DFT-PBEsol run on MgCo2O3 [No. 156] finished: largest spin moment on one atom = 2.402 μB